Simulation summary

[DFT-r2SCAN] low-density a-InGaZnO₄ model with ρ = 5.24 g·cm⁻³, O atom (bonded to 1 In, 1 Ga and 1 Zn; 2.72 Å from the defect) at an O vacancy holding one H (charge +1; as H on metal; the missing O was bonded to 1 In and 2 Zn; nearest metals Zn at 1.8 Å, In at 2.2 Å, Zn at 2.9 Å, Ga at 3.1 Å and Ga at 3.2 Å) (remark: such values missed their lab check; a learned potential made the glass): quadrupole coupling C_Q of ¹⁷O = 3.13 MHz, field-gradient asymmetry η = 0.40